Simulation summary

formula, symmetry, case, functional, remark, result
ThCuAsO (100) surface, P4/nmm, film 7.9 angstroms in thickness, DFT-PBEsol, -, surface formation energy 1.4 J m-2
LaGe, Cmcm, "(100) surface, 9.1 Å film", DFT-HSE06, -, WF 3.1 eV
rock-salt ZnO, Fm-3m, "Na substituting for Zn, 1 in 27", DFT-PBEsol, -, substitution energy E_sub 0.5 eV
SnPt2STe4Se, Cm, -, HSEsol, -, calculated electronic band gap 0.0 eV
intermetallic IrRhCo2 (100) surface, I-4m2, film 5.4 angstroms in thickness, vdW-DF-cx, -, electronic density of states near the Fermi level (within about 0.2 eV) 2.014 states/eV per atom; spin polarisation in the vicinity of the Fermi level -34.34 %; largest local magnetic moment (spin contribution) 1.807 μB
intermetallic Ag4Cu3, I4mm, "neutral v_Cu center (site 2 of 3), in the silver-rich limit, using a cell of 35 atoms", DFT-HSE06, doubtful: it includes the strain energy of another functional's geometry, energy of formation 0.6 eV
intermetallic Ba2Pt3AuGa4, P-4m2, "neutral v_Pt center (5-fold site), 30-atom cell, μ_i = μ_i(pure element)", DFT-PBEsol, -, energy of formation 2.0 eV
SnSSe, P3m1, "P_Se center (site 4 of 4), 8.33% P doping", r²SCAN+D3(BJ), -, unit-cell parameter a 3.726 Å; lattice parameter c 24.48 Å; mean dopant–neighbour distance over the 3 closest atoms 2.606 Å; atomic volume change ΔΩ/Ω_0 -0.529 %
intermetallic Co7Cu2Ag, Amm2, -, optPBE-vdW, doubtful: it includes the strain energy of another functional's geometry, ΔH_mix relative to Co7Ag3 (Amm2) and Co7Cu3 (Amm2) 7.220 meV/atom
calcium silver gold phosphide Ca2Ag3Au5P4, Pm, -, MS-B86bl, doubtful: it includes the strain energy of another functional's geometry, heat of formation -0.3 eV atom⁻¹
Hf2TiV2N5, R3m, "H substituting for N (site 1 of 5), 1 in 20", DFT-PBEsol, "doubtful: the cells may be in different spin or electronic states, so their differences needn't come from the stated change", net spin magnetic moment per cell 0.558 μB
LaOH (11-20) surface, R-3m, film 10.0 angstroms in thickness, DFT-PBEsol, -, electron affinity χ 1.3 eV
A7 elemental antimony, -, "Ni_Sb center, site fraction 1/32", DFT-r2SCAN, -, substitution energy E_sub 1.3 eV
hafnium vanadium oxide HfVO4, P2/c, "(010) slab, film 15.3 angstroms in thickness", r²SCAN+D3(BJ)-ATM, -, calculated electronic band gap 0.2 eV
intermetallic BaAg3In4, P4/mmm, -, DFT-PBEsol, -, electronic density of states near the Fermi level (within about 0.4 eV) 0.430 states/eV per atom
intermetallic Hf5Pd3, P4/mmm, "Au_Pd center (site 1 of 2), site fraction 1/12", SevenNet-0 (machine-learned potential), -, substitution energy E_sub 0.3 eV